Simulation summary

SrNiMnN2 [Pmmn] by r2SCAN => density 4.89 g/cm³, cohesive energy 4.38 eV/atom, states at Fermi level 0.336 per eV per atom
MgCoCrO4 [Imma] by r2SCAN+U => density 4.76 g/cm³
YIn2 [Imma] by r2SCAN => volume 25.6 Å³/atom
Ca2FeO3Cl2 [C2/m] by r2SCAN+U => volume 18.1 Å³/atom
TiOF [Pmmn] by r2SCAN (remark: the magnetic order is undecided) => lead of parallel spins over the best other order -1 meV per magnetic atom
KCr5S8 [C2/m] by r2SCAN => energy of formation -1.15 eV/atom
Mg2NbN3 [C2/c] by HSE06 => computed band gap 1.29 eV
FeB-type MnB by r2SCAN => net moment 1.04 μB/atom; vs lab value: saturation moment per atom = 0.96 μB (extrapolated to 0 K)
Rh3Te8 [R-3] by r2SCAN+rVV10 => net moment 0.00 μB/atom
CdCl2-type ZnBr2 [R-3m] by r2SCAN => net moment 0.00 μB/atom
CrSbTe3 [Pnma] by r2SCAN+rVV10 => largest atomic moment 3.17 μB, magnetisation 0.00 T, lead of parallel spins over the best other order -3 meV per magnetic atom
Li7AsSe2 [I4/mmm] by r2SCAN+rVV10 => volume 16.3 Å³/atom
scheelite-type SrMoO4 [I41/a] by HSE06 => computed least direct gap 5.25 eV
ilmenite-type NiMnO3 by r2SCAN+U+rVV10 => net moment 0.20 μB/atom; vs lab value: saturation moment per atom = 0.14 μB (ilmenite, approximate, per formula unit)
Sr2CoH5 [P4/nmm] by PBE => net moment 0.00 μB/atom
Cs6RbPdTe2 [P1] by PBE => computed band gap 0.23 eV